Computed values

We ran r²SCAN+rVV10 on a substitutional Ru impurity at the Co site in InCuCoNb in F-43m (1 out of 8) and found that its substitution energy is -0.2 eV. We ran hybrid DFT (HSE06) on a substitutional Rb impurity at the Ba site in Sn2Ag2Ba in I4/mmm (1 out of 5) and found that its substitution energy is 2.0 eV. When a substitutional Ni impurity at the Co site in GaCoMnTa in F-43m (1 out of 8) is calculated with DFT (r2SCAN), the substitution energy is 0.4 eV. We ran WC on a substitutional Cd impurity at the Ag site in NbAg3S4 in P-43m (1 out of 12) and found that its substitution energy is 0.5 eV. We ran DFT (r2SCAN) on Si substituting for Ge in La2Ni2GeAs in P-6m2 (1 in 4) and found that its substitution energy is 0.1 eV. When a substitutional Sn impurity at the Ge site (7-fold site) in Ni2ZrGe3 in I4/mmm (1 out of 12) is calculated with DFT (LDA) (remark: doubtful: it includes the strain energy of another functional's geometry), the substitution energy is 0.7 eV. When a substitutional Nb impurity at the Zr site in TiZrHf2N4 in P4/mmm (1 out of 4) is calculated with r²SCAN+SOC (remark: doubtful: it includes the strain energy of another functional's geometry), the substitution energy is 1.4 eV. We ran PET-OMat-S (machine-learned potential) on Fe substituting for Si (next to 2 Si and 6 Zr) in ZrSi2 in Cmcm (1 in 36) and found that its substitution energy is 1.2 eV. When a substitutional Si impurity at the Ga site in GaCr4Nb in F-43m (1 out of 4) is calculated with PET-OMat-S (machine-learned potential), the substitution energy is -0.1 eV. We ran hybrid DFT (HSE06) on a substitutional Pt impurity at the Ir site (6-fold site) in Pd2Ir7La3 in C2/m (1 out of 21) and found that its substitution energy is -0.8 eV. We ran DFT-PBEsol on a substitutional S impurity at the Se site in ScSe (scandium monoselenide) in P-6m2 (1 out of 18) and found that its substitution energy is -0.5 eV. We ran DFT-PBEsol on a substitutional Cl impurity at the O site (4-fold site) in VBiMg2O6 in Cmcm (1 out of 24) and found that its substitution energy is 3.3 eV. We ran DFT (LDA) on a substitutional Au impurity at the Hg site in HgLiCsTe2 in I-4m2 (1 out of 5) (remark: doubtful: it includes the strain energy of another functional's geometry) and found that its substitution energy is 0.8 eV. When a substitutional Mn impurity at the Ge site (site 5 of 7) in Ge7C5 in Cm (1 out of 21) is calculated with MACE-MPA-0 (machine-learned potential) (remark: doubtful: it relaxed to a cell whose proportions differ from the given one's by over 8%), the substitution energy is -0.3 eV. When a substitutional Ca impurity at the La site in Cu2La2O5 in Pbam (1 out of 8) is calculated with hybrid DFT (HSE06) (remark: doubtful: it includes the strain energy of another functional's geometry), the substitution energy is 2.1 eV. We ran hybrid DFT (HSE06) on a substitutional Se impurity at the Te site in Y2MgTe4 in I41/amd (1 out of 16) (remark: doubtful: it includes the strain energy of another functional's geometry) and found that its substitution energy is -0.7 eV.